aqueous SiH(SiH$_{3}$)$_{2}$-H + HF$_{2}$⁻ reaction (Si-H cleavage, Si cluster model), 6 extra explicit H2O, [etchant] = 1 M, associative pathway
functional: B3LYP-D4/C-PCM
remark: this method missed its lab check
Gibbs energy rise at 25 °C (between the two points that set ωB97M-V's barrier): 92.3 kJ/mol

the aqueous cleavage of the Si-O bond of Si(OH)-O at a corner of the prism Si6O9, on the edge between its two triangles, whose other corners bear H (a cluster model of SiO2) by acid hydrolysis with H3O⁺, 3 further explicit waters, etchant at 1 mol/L, associative path
functional: B3LYP-D4/C-PCM
remark: this method missed its lab check; probably too high, as the hydronium must stay beside the bond
Gibbs energy rise at 25 °C (between the two points that set ωB97M-V's barrier): 101.8 kJ/mol

the aqueous cleavage of the Si-H bond of Si(SiH3)3-H (a cluster model of silicon) by HCl, 3 further explicit waters, etchant at 1 mol/L, its parts already together, direct path with no adduct
functional: B3LYP-D4/C-PCM
remark: this method missed its lab check
Gibbs energy rise at 25 °C (between the two points that set ωB97M-V's barrier): 108.1 kJ/mol

water-induced Al–O bond scission in aqueous Al(OH)$_{2}$(H$_{2}$O)-OAl(OH)$_{2}$(H$_{2}$O) (a molecular model of Al$_{2}$O$_{3}$), hydrolytic cleavage in neat water with 3 additional explicit waters
functional: B3LYP-D4/C-PCM
remark: this method missed its lab check; the metal has fewer neighbors than in many solids, so may react far more easily than its film; the metal may hold too few waters; ωB97M-V's barriers on metals are below measured ones; forms with a further bridge, which can be much lower, were left out
Gibbs energy rise at 25 °C (between the two points that set ωB97M-V's barrier): 32.1 kJ/mol

aqueous-phase scission of the silicon–oxygen bond in Si(OSiH$_{3}$)$_{2}$(OCH$_{3}$)-OSiH$_{3}$ (a molecular model for SiO$_{2}$) by the F⁻ ion, 3 extra explicit H2O, [etchant] = 1 M, associative pathway
functional: B3LYP-D4/C-PCM
remark: this method missed its lab check
Gibbs energy rise at 25 °C (between the two points that set ωB97M-V's barrier): 96.6 kJ/mol

joint attack of aqueous HF and H$_{3}$O⁺ on cluster-modeled low-k organosilicate (Si(CH$_{3}$)(OH)$_{2}$-OSi(OH)$_{3}$) with Si-O bond rupture, 3 extra explicit H2O, [preassociated etchant] = 1 M, associative mechanism
functional: B3LYP-D4/C-PCM
remark: this method missed its lab check
Gibbs energy rise at 25 °C (between the two points that set ωB97M-V's barrier): 48.9 kJ/mol

aqueous cleavage of the Ti-N bond of Ti(OH)3-NH2 (a cluster model of the oxidised surface of a nitride of Ti) by HO2⁻ (keeping its O-O bond), extra explicit waters: 3, etchant: 1 M, path: new group binds to the metal first
functional: B3LYP-D4/C-PCM
remark: this method missed its lab check; the metal has fewer neighbors than in many solids, so may react far more easily than its film; the metal may hold too few waters; ωB97M-V's barriers on metals are below measured ones
Gibbs energy rise at 25 °C (between the two points that set ωB97M-V's barrier): 37.1 kJ/mol

HF-induced Ge–N bond rupture in the oxidized germanium nitride surface model Ge(OH)$_{3}$-NH$_{2}$ under aqueous conditions, 3 extra explicit H2O, [etchant] = 1 M, associative pathway
functional: B3LYP-D4/C-PCM
remark: this method missed its lab check; a structure keeps a stray imaginary mode
Gibbs energy rise at 25 °C (between the two points that set ωB97M-V's barrier): 36.5 kJ/mol

H$_{3}$O⁺-assisted cleavage of the Si–N bond of SiF$_{3}$-NHSiH$_{3}$ (a Si3N4 model cluster) by HF in water, 3 extra explicit H2O, [preassociated etchant] = 1 M, associative mechanism
functional: B3LYP-D4/C-PCM
remark: this method missed its lab check; rough, as its top isn't a saddle; ωB97M-V's Si-N barriers are far below those from measured etch rates
Gibbs energy rise at 25 °C (between the two points that set ωB97M-V's barrier): 58.6 kJ/mol

aqueous-phase scission of the silicon–germanium bond in SiH(OH)$_{2}$-GeH$_{3}$ (a molecular model for SiGe) by the F⁻ ion, 3 extra explicit H2O, [etchant] = 1 M, associative pathway
functional: B3LYP-D4/C-PCM
remark: this method missed its lab check; ωB97M-V's barriers for Ge and SiGe are far above those from measured etch rates
Gibbs energy rise at 25 °C (between the two points that set ωB97M-V's barrier): 50.3 kJ/mol

wet-etch step in which aqueous HF and H$_{3}$O⁺ together break the Si-O bond of SiH(OH)$_{2}$-OSiH$_{3}$ (a cluster representing HSQ), 3 extra explicit H2O, [preassociated etchant] = 1 M, associative mechanism
functional: B3LYP-D4/C-PCM
remark: this method missed its lab check
Gibbs energy rise at 25 °C (between the two points that set ωB97M-V's barrier): 64.5 kJ/mol

aqueous Si(OH)$_{3}$-OPO(OH)$_{2}$ + HF reaction (Si–O cleavage, cluster model of phosphosilicate glass), 3 extra explicit H2O, [etchant] = 1 M, associative pathway
functional: B3LYP-D4/C-PCM
remark: this method missed its lab check
Gibbs energy rise at 25 °C (between the two points that set ωB97M-V's barrier): 44.6 kJ/mol